DFT results

| Formula | Case | Functional | Remark | D(0 K) [eV] |
|---|---|---|---|---|
| gas-phase reaction TaCl₃(OH)⁻ → TaCl₃⁻ + OH | - | ωB97M-V//ωB97X-D3(BJ) | not checked against measurements; spin-contaminated; a ground state's spin is unsure | 5.20 |
| the gas-phase dissociation GeH(NH2)⁻ → Ge(NH2) + H⁻ | - | ωB97M-V//ωB97X-D3(BJ) | not checked against measurements | 2.26 |
| gas-phase dissociation ZnEt(SiMe3)⁺ → ZnEt⁺ + SiMe3 | - | ωB97M-V//ωB97X-D3(BJ) | not checked against measurements | 2.40 |
| the gas-phase dissociation RhMe(CO)⁺ → RhMe + CO⁺ | - | ωB97M-V//ωB97X-D3(BJ) | not checked against measurements; a ground state's spin is unsure | 8.39 |
| gas-phase dissociation SMe⁻ → H2CS⁻ + H | parent molecule: methanethiyl radical | ωB97M-V//ωB97X-D3(BJ) | not checked against measurements | 3.50 |
| gas-phase dissociation GeCl2(NEt2)⁺ → GeCl2 + NEt2⁺ (rearranged) | - | ωB97M-V//ωB97X-D3(BJ) | not checked against measurements; the ion is at best metastable | -1.00 |
| gas-phase dissociation In(SiMe3)Cl2⁻ → InCl2 + SiMe3⁻ | - | ωB97M-V//ωB97X-D3(BJ) | not checked against measurements | 3.52 |
| gas-phase dissociation Ru(CNMe)⁺ → Ru + CNMe⁺ | CNMe: methyl isocyanide | ωB97M-V//ωB97X-D3(BJ) | not checked against measurements; an atom's spin-orbit lowering may be too small | 7.08 |